compound & functional & remark & interior Ge 3d5/2 BE (depth ≈ 4 Å, vs. E_vac, one-point calibration to experiment) [eV] \\
\hline
bare Ge(111), with adatoms and rest atoms (2×2) & PBEsol ΔSCF on r²SCAN+rVV10 geometries & the real surface's full reconstruction is left out; a 3p hole stands in for the 3d one & 33.86 \\